Computed values

[PBE0@PBE] SiZrO4 (P21/c), at 3 GPa: computed energy band gap = 5.47 eV [measured: SiZrO4 (phase not stated) at ambient pressure: band gap = 6.5 eV (approximate)]
[DFT-LDA] Ge₂Ga₂Te₅ (P3̄m1), +2.4% biaxial strain in the (0001) plane, other dimensions held: computed energy band gap = 0.00 eV